non-crystalline In–Ga–Zn oxide with [In]:[Ga]:[Zn] = 3:1:1, O atom (bonded to 1 Ga and 2 Zn; 3.12 Å from the defect) at an O vacancy (charge 0; the missing O was bonded to 2 In and 2 Zn; nearest metals Zn at 1.6 Å, Zn at 1.8 Å, In at 1.8 Å, In at 2.5 Å and Zn at 3.7 Å) by HSE06 on r2SCAN geometries (remark: such values missed their lab check; a learned potential made the glass) -> quadrupole coupling C_Q of ¹⁷O 5.34 MHz
amorphous SiO2 slab bearing 4.1 OH per square nanometer of surface, band of the bend of OH bonded to Si (the lower in wavenumber of 2 such; 3 modes per cell) at the reacting site before the step O-H* + O-Ru(C5H5)* → (O)2Ru* + CpH (earlier: RuCp2 binds at O-H and loses Cp as CpH), 1.5 nm² cell by r2SCAN+rVV10 (remark: not checked against measurements; one small patch, and a learned potential made the glass) -> infrared intensity (per cell, field normal to the surface) 95 km/mol
non-crystalline GeSe, reaction Ge-Se + HCl → Ge-Cl + H-Se of one molecule with one Ge-Se bond, at one 2.41 Å bond picked for a low transition state, with the attacked Ge bonded to 1 Se and 3 Ge, and the leaving Se to 2 Ge at an angle of 113° to the bond by r2SCAN+rVV10 (remark: this method missed its lab check on reaction energies; a learned potential made the glass; the attacked bond doesn't fully break) -> free energy of reaction (each gas at 1 bar, 25 °C) 0.52 eV, free energy of reaction (each gas at 1 bar, 400 °C) 1.03 eV, free energy of reaction (each gas at 1 bar, 900 °C) 1.68 eV
amorphous indium zinc oxide with an atomic In:Zn ratio of 1:3, Zn atom (bonded to 4 O; 3.13 Å from the defect) at interstitial H (charge -1; as H on metal; nearest metals Zn at 1.5 Å, Zn at 1.8 Å, Zn at 2.1 Å, Zn at 2.7 Å and Zn at 3.1 Å) by DFT-r2SCAN (remark: such values missed their lab check; a learned potential made the glass; usually not the lowest form at this charge) -> quadrupole coupling C_Q of ⁶⁷Zn -15.0 MHz, field-gradient asymmetry η 0.78
Rh(hfac)(CO)2(ads) → Rh(hfac)(CO)(ads) + CO(ads) on Rh(211) bearing 10.1 H atoms per square nanometre, 1.78 nm² cell, hfac: hexafluoroacetylacetonate by harmonic transition-state theory on optB88-vdW//rev-vdW-DF2 (remark: the same calculation in rev-vdW-DF2 missed its lab check on clean surfaces' barriers; may be too fast, as any rise to the separated fragments isn't counted) -> log10 of the forward rate constant in s⁻¹ (200 °C) 12.3, log10 of the forward rate constant in s⁻¹ (300 °C) 12.4, log10 of the forward rate constant in s⁻¹ (400 °C) 12.5, log10 of the reaction probability per collision from the gas (300 °C, if the layer doesn't block it) 0.0
the reaction (CH3)3CNH2* → CH3C(CH2)(CH3)NH2* + H* on Mo(110) precovered with 5.3 I per nm², 1.12 nm² cell by RPBE//rev-vdW-DF2 (remark: the reactant is unbound in this method, so this means little) -> activation barrier from the adsorbed reactant 1.36 eV
indium monophosphide, H_i-Si_In pair, charge +1, spin 1/2, about C3v symmetry, nucleus: P with 1 Si at 2.27 Å and 3 In at 2.60 to 2.64 Å, 4.43 Å from the atom with the most spin, mean of 3 alike by DFT-HSE06 (remark: this charge is never the stable one; the isotropic part lacks core polarization) -> principal ³¹P hyperfine value (smallest in size) 15.6 MHz, principal ³¹P hyperfine value (middle in size) 19.7 MHz, principal ³¹P hyperfine value (largest in size) 50.2 MHz
atomic O on the Pt(111) surface, the most weakly bound atom of an adsorbed layer of 10.6 O atoms/nm² (5 per cell), with the others left on the surface, most stable site by rev-vdW-DF2 (remark: the layer reconstructs the surface, and other reconstructions may be lower) -> largest displacement of a host atom (in the cell, from all its O atoms together) 1.64 Å, strain energy of the host lattice (in the cell, from all its O atoms together) 4.54 eV
nonpolar o-phase (Pbcn) HfO2 (011) film with 8 layers of metal ions and vacuum on both sides, indexed on a 4.9 × 5.7 × 5.2 Å cell, with 2 H2O taken up on each face per 38 Å² cell by r2SCAN on r2SCAN+rVV10 geometries (remark: the same calculation in r2SCAN+rVV10 missed its lab check) -> surface energy (mean of both faces, relative to the crystal and free H2O at 0 K) 0.4 J/m2, energy change from the bare film (per H2O taken up, negative if favorable) -1.742 eV
Nb at the Cu/TiN coincidence phase boundary with (111) planes facing each other and N-terminated TiN, one solute atom per 0.66 nm², matched at 4:3 surface cells, rotated by 30°, TiN strained by -2.4% and -2.4% by DFT-r2SCAN (remark: not checked against measurements; an idealized interface, with no sites tried inside the TiN; may depend strongly on the coverage; the two sides sheared, so it depends on the coverage) -> free-surface segregation energy from a substitutional site in bulk Cu (negative if bound) (solute on the Cu fracture surface) -0.03 eV
metal-insulator-metal stack (amorphous Al2O3, W(110) electrodes, O excess of 6.2 atoms/nm²), O atom (bonded to 3 Al at 1.75 to 1.80 Å; 2.4 Å from the defect's centre; 3.4 Å into the amorphous Al2O3 from the electrode's outer plane) at F on O's site (1.8 Å into the amorphous Al2O3 from the electrode's outer plane) in a stack by r2SCAN ΔSCF (remark: atoms' shifts narrowly missed their lab check; one small model of the interface; the stack has a lower, rebuilt form; includes a wider rearrangement of the stack; atoms move off their sites; the oxide's binding energies are probably too high) -> core-level O 1s binding energy (from the Fermi level, calibrated to one measured line) 531.55 eV
capture of a free electron by vapor-phase Nb(NH2)5 with dissociation to Nb(NH2)4⁻ + NH2 by CCSD(T)//ωB97X-D3(BJ) (remark: not checked against measurements; a ground state's spin is unsure) -> thermochemical threshold energy at 0 K 3.14 eV
cubic ordered In0.25Al0.75As [P-43m, No. 215], Rh_In defect, an ordered alloy, with the pure elements as reservoirs by r2SCAN with HSE06 band edges (remark: not checked against measurements) -> formation energy with Fermi level in mid gap 2.04 eV, most stable charge with Fermi level in mid gap -1 e
Ge(111) with a single hydrogen atom chemisorbed on each first-layer germanium atom, etch step (*Ge)GeF3 + F2(g) → *GeF + GeF4(g) (F2 breaking the last Ge-Ge back bond; once the site has reacted with 2 HF), 1.25 nm² cell by HSE06-D3(BJ)//r2SCAN+rVV10 (remark: its k-points omit Γ, so the gap may be too wide) -> computed gap of the thin slab with its surface states (before the step) 1.85 eV, highest occupied level of the slab (before the step, relative to vacuum) -5.63 eV, lowest unoccupied level of the slab (before the step, relative to vacuum) -3.78 eV
pristine RuAl(110), ordered monolayer of the thiol C6H6S (R-SH → RS* + ½ H2, R = phenyl), 3.19 molecules per nm², 2 per cell by r2SCAN+rVV10 on rev-vdW-DF2 geometries (remark: not checked against measurements; r2SCAN+rVV10's magnetism here may be an artefact; a ring has leant over, and binds through its carbons) -> reaction energy per molecule (from the uncoated surface and the gas, negative if favourable) -2.97 eV
ZnO in the layered hexagonal phase constrained to stay flat, with S replacing 8.33% of the anions, stress-free, Zn48O44S4 cell by r2SCAN+rVV10 (remark: not checked against measurements) -> energy relative to the wurtzite phase 151.5 meV per formula unit
cubic yttrium sesquioxide, V_Y-N_O pair, charge -3, spin 1/2, on the Y site with 6 O at a mean 2.28 Å, about C1 symmetry, nucleus: Y with 1 N at 2.23 Å and 5 O at 2.23 to 2.43 Å, 2.23 Å from the atom with the most spin by r2SCAN on HSE06 geometries -> net spin on the atom (in its Voronoi cell) -0.001 electrons
monoclinic HfO2(010) between molybdenum(110) electrodes, O atom (bonded to 3 Hf at 2.06 to 2.08 Å; 2.5 Å from the defect's centre; 3.5 Å into the monoclinic HfO2(010) from the electrode's outer plane) at an O vacancy (4.0 Å into the monoclinic HfO2(010) from the electrode's outer plane) in a stack by LAK ΔSCF on r2SCAN geometries (remark: atoms' shifts narrowly missed their lab check; one small model of the interface; the shift's zero is unsure by a few tenths of an eV) -> core-level O 1s binding-energy shift (relative to the mean line 3 to 5.5 Å from the metal in the monoclinic HfO2(010) without the defect) -0.19 eV
the gas-phase abstraction Co(EtCp)2 + H → Co(cyclo[C(CHCH3)CHCHCHCH])(EtCp) + H2 by ωB97X-D3(BJ) -> Hirshfeld charge on the Co in the first product 0.22 e, H-H distance (new bond in the second product) 0.76 Å, H-H Mayer bond order (new bond in the second product) 1.00
Al8SbAs7 [F-43m], Br on As's site, an ordered alloy, on the 24g site with 4 Al neighbours at a mean 2.47 Å, in the growth that favours it most, with chemical potentials relative to the elements of -1.67 eV for Br and -1.25 eV for As by r2SCAN with HSE06 band edges (remark: not checked against measurements) -> formation energy with Fermi level at valence band top (charge +2) 0.04 eV, formation energy with Fermi level at valence band top (charge +1) 1.47 eV, formation energy with Fermi level at valence band top (charge 0) 2.37 eV, formation energy with Fermi level at valence band top (charge -1) 4.39 eV, formation energy with Fermi level at valence band top (charge -2) 6.45 eV, formation energy with Fermi level in mid gap 1.69 eV
F-for-O substitution in amorphous In-Ga oxide with 1 In to every 5 Ga, mean over sites, Fermi level at the conduction band minimum, against ½F2 and ½O2 by HSE06 (relaxed in HSE06) (remark: a learned potential made the glass; not checked against measurements) -> formation energy (charge +1) -0.17 eV
amorphous gallium zinc oxide with an atomic Ga:Zn ratio of 5:1, O atom (bonded to 3 Ga; 2.62 Å from the defect) at interstitial H (charge +1; as a hydroxyl; nearest metals Ga at 2.3 Å, Ga at 2.5 Å, Zn at 2.6 Å, Ga at 2.6 Å and Zn at 3.1 Å) by DFT-r2SCAN (remark: not checked against measurements; a learned potential made the glass; without the cell's charged background, about 0.2 eV higher per unit of positive charge; with the core hole its sign may differ) -> initial-state O 1s binding-energy shift (relative to its element's mean in the defect-free film) 0.45 eV, initial-state O 1s binding-energy shift (relative to the same atom without the defect) -0.02 eV
Co [P63/mmc], interstitial B at the prismatic ⟨a⟩ edge dislocation, Burgers vector 1/3⟨11-20⟩, line along [0001], glide plane (1-100), one defect per 8.2 Å of line by r2SCAN on RPBE geometries (remark: this method missed its lab check in other metals; this method wrongly puts fcc cobalt below hcp) -> binding energy to the dislocation (positive if they attract) 1.29 eV
Ti substituting for W at the coincidence interface of tetragonal WSi2(110) with Si-terminated 3C-SiC(111), one solute atom per 0.71 nm², matched at 4:9 surface cells, rotated by 0.2°, SiC strained by -1.7% and -2.5% by DFT-PBEsol (remark: the same calculation in r2SCAN missed its lab check; an idealized interface, with no sites tried inside the SiC; includes a transfer of charge that parted faces wouldn't have) -> Rice-Wang change in the work of separation per solute atom (negative if embrittling) (solute on the SiC fracture surface) 1.50 eV